DFT results

monoclinic SnBrI3 (space group #4), at 2 GPa / HSE06+D3(BJ) (remark: doubtful) / calculated smallest direct gap: 2.357 eV
pyrite-type GeN2, at 10 GPa / GGA-PBEsol / lowest optical phonon at the zone centre (negative if imaginary): 224.5 cm⁻¹ / mean electronic relative permittivity: 7.049 / long-wavelength refractive index (mean over directions): 2.655 / birefringence (extraordinary less ordinary index): 0.000
tetragonal LaFeC (space group #129) / BEEF-vdW / volume: 17.2 Å³ per atom
Cs4Na2Li2Te3Se (space group Fmm2) / GGA-PBEsol / calculated band gap: 2.16 eV
CaZn2GaSi (space group I-4m2) / r2SCAN meta-GGA / density of states within about 0.2 eV of the Fermi level: 0.210 states/eV per atom / Drude plasma energy (mean over directions): 5.560 eV / Drude plasma energy (in the basal plane): 6.626 eV / Drude plasma energy (along c): 2.220 eV / resistivity times mean free path, ρλ (mean over directions): 17.57 10⁻¹⁶ Ω m² / resistivity times mean free path, ρλ (in the basal plane): 12.74 10⁻¹⁶ Ω m²
monoclinic Ga2TeSe (space group #6) / rVV10 / mean distance from Se to its 3 nearest neighbours: 2.542 Å / mean distance from Te to its 3 nearest neighbours: 2.701 Å
tetragonal Ti3HfIn2 (space group #123) / DFT-LDA (remark: doubtful: it includes the strain energy of another functional's geometry) / energy of formation: -0.14 eV per atom
CuCoP (space group P4/nmm) / PET-OMat-S (machine-learned potential) (remark: doubtful: the cell is unstable against strain in DFT) / elastic constant C44: 8.09 GPa / Poisson's ratio (Hill average): 0.411
tetragonal Ag4Co (space group #87) / r2SCAN meta-GGA / net moment: 0.39 μB per atom
tetragonal Y6Zn2Al3In (space group #107) / PET-OMat-S (machine-learned potential) / energy of formation: -0.43 eV per atom
orthorhombic Cs4Au2SbP (space group #38) / rMS-RPBEl / energy of formation: -0.47 eV per atom
hexagonal Sc3NiAl5 (space group #189) / HSE06 hybrid DFT / bulk modulus: 98 GPa